Within r2SCAN, an O atom (bonded to 3 In and 1 Zn; 3.26 Å from the defect) at an O vacancy holding one H (charge +1; as H on metal; the missing O was bonded to 1 Ga and 3 Zn; nearest metals Zn at 2.0 Å, Zn at 2.2 Å, Ga at 2.3 Å, Zn at 2.7 Å and Zn at 3.3 Å) in non-crystalline In–Ga–Zn oxide with [In]:[Ga]:[Zn] = 2:1:2 (remark: not checked against measurements; a learned potential made the glass; without the cell's charged background, about 0.2 eV higher per unit of positive charge; with the core hole its sign may differ) is found to have an initial-state oxygen 1s core-electron binding energy minus its mean value in the film without defects of 0.63 eV and an initial-state O 1s core-level binding energy shift relative to the same atom in the defect-free structure of 0.16 eV.
Within r2SCAN, an O atom (bonded to 1 In, 1 Ga and 2 Zn; to 1 In and 3 Zn without the defect; 2.80 Å from the defect) at interstitial H (charge -1; as a hydroxyl; nearest metals Zn at 2.4 Å, Zn at 2.4 Å, Zn at 2.4 Å, Ga at 2.6 Å and In at 2.7 Å) in non-crystalline In–Ga–Zn oxide with [In]:[Ga]:[Zn] = 5:1:6 (remark: not checked against measurements; a learned potential made the glass; it may ionize in a larger cell; metals trap two of the electrons, and in HSE06 such forms are almost never as stable as charge +1; includes a lasting rearrangement of the glass; without the cell's charged background, about 0.2 eV higher per unit of positive charge; with the core hole its sign may differ) is found to have an initial-state oxygen 1s core-electron binding energy minus its mean value in the film without defects of -0.10 eV and an initial-state O 1s core-level binding energy shift relative to the same atom in the defect-free structure of 0.52 eV.
An O atom (bonded to 3 Ga and 1 Zn; 3.83 Å from the defect) at interstitial H (charge +1; as a hydroxyl; nearest metals Ga at 2.5 Å, Ga at 2.6 Å, Ga at 3.1 Å, Ga at 3.4 Å and Ga at 3.5 Å) in non-crystalline Ga-Zn oxide of metal composition Ga:Zn = 5:1 was studied in r2SCAN (remark: not checked against measurements; a learned potential made the glass; without the cell's charged background, about 0.2 eV higher per unit of positive charge; with the core hole its sign may differ), where its initial-state oxygen 1s core-electron binding energy minus its mean value in the film without defects equals 0.56 eV and its initial-state O 1s core-level binding energy shift relative to the same atom in the defect-free structure equals 0.30 eV.
An O atom (bonded to 1 In, 1 Ga and 1 Zn; 3.17 Å from the defect) at an O vacancy (charge +2; the missing O was bonded to 1 In, 2 Ga and 1 Zn; nearest metals In at 2.4 Å, Ga at 2.5 Å, Zn at 2.7 Å, Ga at 2.8 Å and Zn at 3.2 Å) in non-crystalline In–Ga–Zn oxide with [In]:[Ga]:[Zn] = 1:4:1 was studied in r2SCAN (remark: not checked against measurements; a learned potential made the glass; includes a lasting rearrangement of the glass; without the cell's charged background, about 0.2 eV higher per unit of positive charge; with the core hole its sign may differ), where its initial-state oxygen 1s core-electron binding energy minus its mean value in the film without defects equals -0.46 eV and its initial-state O 1s core-level binding energy shift relative to the same atom in the defect-free structure equals 0.07 eV.
Within r2SCAN, an O atom (bonded to 1 In and 2 Zn; 3.02 Å from the defect) at an O vacancy holding one H (charge -1; as H on metal; the missing O was bonded to 1 In, 1 Ga and 2 Zn; nearest metals Zn at 1.8 Å, Zn at 1.9 Å, Ga at 2.1 Å, In at 2.4 Å and In at 3.4 Å) in non-crystalline In–Ga–Zn oxide with [In]:[Ga]:[Zn] = 2:3:1 (remark: not checked against measurements; a learned potential made the glass; metals trap two of the electrons, and in HSE06 such forms are almost never as stable as charge +1; without the cell's charged background, about 0.2 eV higher per unit of positive charge; with the core hole its sign may differ) is found to have an initial-state oxygen 1s core-electron binding energy minus its mean value in the film without defects of -0.75 eV and an initial-state O 1s core-level binding energy shift relative to the same atom in the defect-free structure of -0.44 eV.
An O atom (bonded to 1 In, 1 Ga and 1 Zn; 3.82 Å from the defect) at an O vacancy holding one H (charge +1; as H on metal; the missing O was bonded to 1 In and 2 Zn; nearest metals Zn at 1.9 Å, In at 1.9 Å, Zn at 1.9 Å, Ga at 3.5 Å and Ga at 3.7 Å) in non-crystalline In–Ga–Zn oxide with [In]:[Ga]:[Zn] = 1:2:1 was studied in r2SCAN (remark: not checked against measurements; a learned potential made the glass; includes a lasting rearrangement of the glass; without the cell's charged background, about 0.2 eV higher per unit of positive charge; with the core hole its sign may differ), where its initial-state oxygen 1s core-electron binding energy minus its mean value in the film without defects equals 0.41 eV and its initial-state O 1s core-level binding energy shift relative to the same atom in the defect-free structure equals 0.05 eV.
Within r2SCAN, an O atom (bonded to 3 Ga; 2.67 Å from the defect) at interstitial H (charge -1; as H on metal; nearest metals Ga at 1.6 Å, Zn at 1.8 Å, Ga at 2.9 Å, Ga at 3.2 Å and In at 3.4 Å) in non-crystalline In–Ga–Zn oxide with [In]:[Ga]:[Zn] = 3:2:1 (remark: not checked against measurements; a learned potential made the glass; usually not the lowest form at this charge; without the cell's charged background, about 0.2 eV higher per unit of positive charge; with the core hole its sign may differ) is found to have an initial-state oxygen 1s core-electron binding energy minus its mean value in the film without defects of 0.15 eV and an initial-state O 1s core-level binding energy shift relative to the same atom in the defect-free structure of -0.18 eV.
An O atom (bonded to 3 In and 1 Zn; 2.87 Å from the defect) at interstitial H (charge +1; as a hydroxyl; nearest metals Zn at 2.4 Å, In at 2.5 Å, Zn at 2.5 Å, In at 2.9 Å and Zn at 3.1 Å) in non-crystalline In-Zn oxide of metal composition In:Zn = 2:1 was studied in r2SCAN (remark: not checked against measurements; a learned potential made the glass; without the cell's charged background, about 0.2 eV higher per unit of positive charge; with the core hole its sign may differ), where its initial-state oxygen 1s core-electron binding energy minus its mean value in the film without defects equals -0.65 eV and its initial-state O 1s core-level binding energy shift relative to the same atom in the defect-free structure equals -0.04 eV.
Within r2SCAN, an O atom (bonded to 1 In and 2 Ga; 3.43 Å from the defect) at interstitial H (charge +1; as a hydroxyl; nearest metals Ga at 2.5 Å, In at 2.6 Å, Ga at 2.7 Å, Ga at 2.8 Å and In at 3.2 Å) in non-crystalline In-Ga oxide of metal composition In:Ga = 1:2 (remark: not checked against measurements; a learned potential made the glass; without the cell's charged background, about 0.2 eV higher per unit of positive charge; with the core hole its sign may differ) is found to have an initial-state oxygen 1s core-electron binding energy minus its mean value in the film without defects of 0.20 eV and an initial-state O 1s core-level binding energy shift relative to the same atom in the defect-free structure of 0.16 eV.
An O atom (bonded to 3 Ga; 2.76 Å from the defect) at interstitial H (charge -1; as H on metal; nearest metals Ga at 1.5 Å, Ga at 2.7 Å, Ga at 2.9 Å, In at 3.2 Å and Ga at 3.3 Å) in non-crystalline In-Ga oxide of metal composition In:Ga = 1:5 was studied in r2SCAN (remark: not checked against measurements; a learned potential made the glass; usually not the lowest form at this charge; includes a lasting rearrangement of the glass; without the cell's charged background, about 0.2 eV higher per unit of positive charge; with the core hole its sign may differ), where its initial-state oxygen 1s core-electron binding energy minus its mean value in the film without defects equals 0.30 eV and its initial-state O 1s core-level binding energy shift relative to the same atom in the defect-free structure equals -0.06 eV.
An O atom (bonded to 1 Ga and 3 Zn; 3.20 Å from the defect) at an O vacancy holding one H (charge -1; as H on metal; the missing O was bonded to 2 Ga and 1 Zn; nearest metals Ga at 1.9 Å, Zn at 2.1 Å, Ga at 2.6 Å, Zn at 3.0 Å and Zn at 3.1 Å) in amorphous Ga-Zn oxide (Ga:Zn = 1:1) was studied in r2SCAN (remark: not checked against measurements; a learned potential made the glass; metals trap two of the electrons; without the cell's charged background, about 0.2 eV higher per unit of positive charge; with the core hole its sign may differ), where its initial-state oxygen 1s core-electron binding energy minus its mean value in the film without defects equals 0.01 eV and its initial-state O 1s core-level binding energy shift relative to the same atom in the defect-free structure equals 0.30 eV.
An O atom (bonded to 2 In and 2 Zn; 1.74 Å from the defect) at interstitial H (charge +1; as a hydroxyl; nearest metals Zn at 2.3 Å, Zn at 2.4 Å, In at 2.5 Å, Zn at 2.5 Å and Zn at 2.6 Å) in non-crystalline In-Zn oxide of metal composition In:Zn = 1:2 was studied in r2SCAN (remark: not checked against measurements; a learned potential made the glass; without the cell's charged background, about 0.2 eV higher per unit of positive charge; with the core hole its sign may differ), where its initial-state oxygen 1s core-electron binding energy minus its mean value in the film without defects equals 0.07 eV and its initial-state O 1s core-level binding energy shift relative to the same atom in the defect-free structure equals 0.34 eV.
Within r2SCAN, an O atom (bonded to 3 In and 1 Ga; 2.95 Å from the defect) at an O vacancy with one H 2.8 Å away (charge -1; as H on metal; the missing O was bonded to 2 In and 2 Ga; the metals nearest to the vacant site are In at 1.8 Å, Ga at 1.9 Å, In at 2.2 Å, Ga at 2.5 Å and Ga at 3.6 Å) in non-crystalline In-Ga oxide of metal composition In:Ga = 2:1 (remark: not checked against measurements; a learned potential made the glass; metals trap two of the electrons, and in HSE06 such forms are almost never as stable as charge +1; includes a lasting rearrangement of the glass; without the cell's charged background, about 0.2 eV higher per unit of positive charge; with the core hole its sign may differ) is found to have an initial-state oxygen 1s core-electron binding energy minus its mean value in the film without defects of 0.22 eV and an initial-state O 1s core-level binding energy shift relative to the same atom in the defect-free structure of 0.09 eV.
An O atom (bonded to 1 In, 1 Ga and 1 Zn; to 1 In, 1 Ga and 2 Zn without the defect; 2.63 Å from the defect) at an O vacancy holding one H (charge +1; as H on metal; the missing O was bonded to 2 In, 1 Ga and 1 Zn; nearest metals Ga at 1.7 Å, In at 2.2 Å, In at 2.5 Å, Zn at 2.5 Å and Ga at 3.2 Å) in non-crystalline In–Ga–Zn oxide with [In]:[Ga]:[Zn] = 2:1:3 was studied in r2SCAN (remark: not checked against measurements; a learned potential made the glass; without the cell's charged background, about 0.2 eV higher per unit of positive charge; with the core hole its sign may differ), where its initial-state oxygen 1s core-electron binding energy minus its mean value in the film without defects equals -0.41 eV and its initial-state O 1s core-level binding energy shift relative to the same atom in the defect-free structure equals -0.32 eV.
Within r2SCAN, an O atom (bonded to 2 In and 1 Ga; 3.41 Å from the defect) at an O vacancy with one H 3.3 Å away (charge -1; as H on metal; the missing O was bonded to 1 In and 2 Ga; the metals nearest to the vacant site are In at 1.5 Å, Ga at 1.7 Å, Ga at 2.7 Å, Ga at 3.5 Å and In at 3.7 Å) in non-crystalline In-Ga oxide of metal composition In:Ga = 1:1 (remark: not checked against measurements; a learned potential made the glass; metals trap two of the electrons, and in HSE06 such forms are almost never as stable as charge +1; without the cell's charged background, about 0.2 eV higher per unit of positive charge; with the core hole its sign may differ) is found to have an initial-state oxygen 1s core-electron binding energy minus its mean value in the film without defects of -0.42 eV and an initial-state O 1s core-level binding energy shift relative to the same atom in the defect-free structure of 0.13 eV.
An O atom (bonded to 2 In and 2 Zn; 3.85 Å from the defect) at an O vacancy (charge +2; the missing O was bonded to 3 In and 1 Zn; nearest metals In at 2.0 Å, Zn at 2.3 Å, In at 2.4 Å, In at 2.7 Å and In at 3.5 Å) in non-crystalline In-Zn oxide of metal composition In:Zn = 1:3 was studied in r2SCAN (remark: not checked against measurements; a learned potential made the glass; includes a lasting rearrangement of the glass; without the cell's charged background, about 0.2 eV higher per unit of positive charge; with the core hole its sign may differ), where its initial-state oxygen 1s core-electron binding energy minus its mean value in the film without defects equals 0.09 eV and its initial-state O 1s core-level binding energy shift relative to the same atom in the defect-free structure equals -0.07 eV.